First-principles data

amorphous-phase W₄₅Si₃₀N₂₅, from a melt-quench simulation; PBEsol (remark: its elements have begun to separate, so it may depend on the cell's size; a learned potential made the glass); typical N–N nearest-neighbor distance 2.66 Å; typical N–Si distance (closest Si to each N) 1.84 Å; typical N–W distance (closest W to each N) 2.03 Å; typical Si–Si nearest-neighbor distance 2.50 Å; typical Si–W distance (closest W to each Si) 2.50 Å; typical W–W nearest-neighbor distance 2.70 Å